Simulation summary

MACE-MPA-0 (machine-learned potential) predicts that monoclinic BaSeO3 in P2_1/m has an atomic volume of 18.5 Å3/atom.